Simulation summary

We ran MACE-MPA-0 (machine-learned potential) on a neutral O interstitial in Ca2InZn2 (P4/mbm, #127) (vs. pure elements, 30 atoms/cell) (remark: doubtful: a label or description may not fit the structure that was computed) and found that its ΔEf is -3.68 eV.

When rhombohedral BiI3 (R-3, #148) is calculated with r²SCAN+D3(BJ), the elastic stiffness c44 is 5.08 GPa and the isotropic Poisson ratio (VRH) is 0.253.

When the (100) face of CeCoGe3 (I4mm, #107) (4.3 Å thick layer) is calculated with hybrid DFT (HSE06), the calculated band gap Eg is 0.00 eV. As measured, bulk CeCoGe3 (BaNiSn3 type, I4mm) has a band gap of 0 eV (a metal, no gap).

When the (100) face of Co4Ni3 (Immm, #71) (3.6 Å thick layer) is calculated with DFT (r2SCAN), the calculated band gap Eg is 0.00 eV.

When a sheet of NbS4Te2W2 (Cm, #8) (1L) is calculated with rev-vdW-DF2, the work function is 5.41 eV.

We ran vdW-DF2 on S substituting for P (site 4 of 4) in B3P2Sb (P3m1) (1 in 16) and found that its calculated HOMO-LUMO energy gap ΔEHL is 0.000 eV.

When In substituting for Ga (site 2 of 2) in D022 HfGa3 (I4/mmm) (1 in 27) is calculated with TM (remark: doubtful: it includes the strain energy of another functional's geometry), the energy of substitution is 0.49 eV.

When YW4Cu3O12 (Im-3) is calculated with DFT (r2SCAN), the E_form is -1.81 eV per atom.

We ran r²SCAN+SOC on the (100) surface of SrAu2ZnSn (I-4m2) (4.4 Å film) and found that its work function is 3.69 eV.

We ran DFT (r2SCAN) on a sheet of F12NiV2 (P-1, #2) (2-layer) (remark: doubtful) and found that its harmonic average of the effective mass of holes over crystal directions is 8.235 m0.

When an In atom occupying a Pd lattice site (next to 2 Ga, 8 Pd and 2 Zr) in GaPd6Zr (P4/mmm, #123) (substituted fraction x = 1/24) is calculated with DFT (r2SCAN), the a is 3.964 angstrom, the c-axis lattice parameter is 7.904 angstrom, the mean distance between the dopant and its 12 nearest neighbours is 2.850 angstrom and the volume change per atom is 1.166 %.

We ran rev-vdW-DF2 on Au3Cu2Zr3 (P-62m, #189) and found that its electronic DOS in a window of about ±0.4 eV centered on the Fermi energy is 0.904 states/eV per atom.